Calculated properties

compound, symmetry, case, theory, remark, formation enthalpy [eV]
Sr2AgCu3P4, "P-4m2, #115", "neutral Ag-on-P antisite defect (AgP) (site 1 of 3), 30-atom simulation cell, with respect to the elemental phases", DFT-HSE06, doubtful: it includes the strain energy of another functional's geometry, 0.12
In5GaAs4Sb2, "Pmm2, #25", "neutral As vacancy (VAs) (site 2 of 4), 24-atom simulation cell, with respect to the elemental phases", DFT-HSE06, doubtful: it includes the strain energy of another functional's geometry, 2.87
Pd3In2S2, "R-3m, #166", "neutral O in an interstitial position (O_i), 28-atom simulation cell, with respect to the elemental phases", MS-B86bl, doubtful: it includes the strain energy of another functional's geometry, 0.11
Zr2GaSb3, P-4m2, "neutral Zr-on-Sb antisite (9-fold site), 24-atom cell, from the pure elements", DFT (LDA), doubtful: it includes the strain energy of another functional's geometry, 2.63
In5As3S3, Pm, "neutral In vacancy (next to 3 As and 1 S), 33-atom cell, from the pure elements", optB88-vdW, doubtful: it includes the strain energy of another functional's geometry, 3.03
Ti2WMn3, "P4/mmm, #123", "neutral Mn-on-Ti antisite defect (MnTi), 24-atom simulation cell, with respect to the elemental phases", DFT-r2SCAN, doubtful, 0.86
β-KP2BiSe6, -, "neutral Se vacancy (VSe) (site 6 of 6), 40-atom simulation cell, with respect to the elemental phases", MACE-MPA-0 (machine-learned potential), -, 0.70
Cs2NaTiF6, Fm-3m, "neutral F vacancy, 30-atom cell, from the pure elements", DFT-r2SCAN, doubtful: it includes the strain energy of another functional's geometry, 6.01
BaB6, "Pm-3m, #221", "neutral Ba vacancy (VBa), 56-atom supercell, Ba-rich conditions", DFT-HSE06, doubtful: it includes the strain energy of another functional's geometry, 6.54
InGa3Al3Sb7, "Imm2, #44", "neutral Al-on-Ga antisite defect (AlGa) (site 2 of 3), 28-atom simulation cell, with respect to the elemental phases", DFT-PBEsol, -, 0.00
Ti7VC2N6, "P1, #1", "neutral Ti vacancy (Vac_Ti) (site 6 of 7), 32-atom simulation cell, with respect to the elemental phases", PET-OMat-S (machine-learned potential), -, 4.93
γ-Ni31Si12, -, "neutral Ni vacancy (VNi) (site 2 of 8), 43-atom supercell, Si-rich conditions", AM05, doubtful: it includes the strain energy of another functional's geometry, 0.78
Mn2FePt2Ni7, "Cmmm, #65", "neutral Ni vacancy (VNi) (next to 2 Fe, 2 Mn and 8 Ni), 24-atom simulation cell, with respect to the elemental phases", DFT-PBEsol, -, 2.06
Ti4CrCN4, "R-3m, #166", "neutral Ti-on-Cr antisite defect (TiCr), 40-atom simulation cell, with respect to the elemental phases", DFT-r2SCAN, -, -2.11
YAl4Sn, "F-43m, #216", "neutral Y-on-Sn antisite defect (YSn), 48-atom simulation cell, with respect to the elemental phases", r2SCAN+SOC, -, -2.61
LuSi2TaO8, "I-4m2, #119", "neutral O vacancy (VO) (site 2 of 2), 36-atom simulation cell, with respect to the elemental phases", DFT-HSE06, -, 5.51
Sn8Ge2S9Se, "P1, #1", "neutral Se-on-S antisite defect (SeS) (site 2 of 9), 40-atom simulation cell, with respect to the elemental phases", DFT-HSE06, doubtful: it includes the strain energy of another functional's geometry, 0.01
Ca2Pt3InGa4, P-4m2, "neutral In-on-Ca antisite, 30-atom cell, from the pure elements", DFT-r2SCAN, -, 2.56
ScAgP2O7, C2, "neutral P vacancy, 33-atom cell, from the pure elements", DFT-HSE06, doubtful: it includes the strain energy of another functional's geometry, 12.92
natisite-type Na2TiGeO5, -, "neutral Ti vacancy (VTi), 36-atom simulation cell, with respect to the elemental phases", r2SCAN+D3(BJ), doubtful: the cell isn't fully relaxed, 16.80
SbSe2, -, "neutral Sb vacancy (VSb) in a sheet, 48-atom supercell, Se-rich conditions", DFT-HSE06, doubtful: it includes the strain energy of another functional's geometry, 1.17
YSc3In2N6, P-3m1, "neutral N vacancy (next to 3 In and 3 Y), 36-atom cell, from the pure elements", PET-OMat-S (machine-learned potential), -, 2.29
Ti5Au2Al, "I4/mmm, #139", "neutral Au vacancy (VAu), 32-atom simulation cell, with respect to the elemental phases", MACE-MPA-0 (machine-learned potential), -, 1.96
ZrTiGe4O12, "C2, #5", "neutral O vacancy (VO) (site 3 of 6), 36-atom simulation cell, with respect to the elemental phases", DFT-PBEsol, -, 3.71
Ba3Hf2VO9, "P-3m1, #164", "neutral Hf self-interstitial (Hf_i), 30-atom simulation cell, with respect to the elemental phases", SOGGA, doubtful: it includes the strain energy of another functional's geometry, 4.45
SrCaPI, R3m, "neutral Sr vacancy, 28-atom cell, from the pure elements", DFT-PBEsol, -, 4.86
Y4RuNi3, "P4/mmm, #123", "neutral Ni vacancy (VNi) (site 1 of 2), 32-atom simulation cell, with respect to the elemental phases", DFT-r2SCAN, -, 0.84
La2YSc, "Cm, #8", "neutral Y vacancy (VY), 36-atom simulation cell, with respect to the elemental phases", DFT-HSE06, doubtful: it includes the strain energy of another functional's geometry, 1.21
Zn2GeO4, R-3, "neutral O vacancy (site 3 of 4), 42-atom cell, from the pure elements", DFT-PBEsol, -, 3.72
BaZnGa, "Pnma, #62", "neutral Ga-on-Zn antisite defect (GaZn), 24-atom simulation cell, with respect to the elemental phases", DFT-HSE06, doubtful: it includes the strain energy of another functional's geometry, -0.62
Ta2NbFe8Ga, "P3m1, #156", "neutral Ta vacancy (VTa) (next to 12 Fe, 1 Ga and 3 Nb), 36-atom simulation cell, with respect to the elemental phases", DFT-PBEsol, doubtful, 3.59
HfTaNbC3, "P3m1, #156", "neutral Ta vacancy (VTa) (site 1 of 2), 48-atom simulation cell, with respect to the elemental phases", MACE-MPA-0 (machine-learned potential), -, 5.35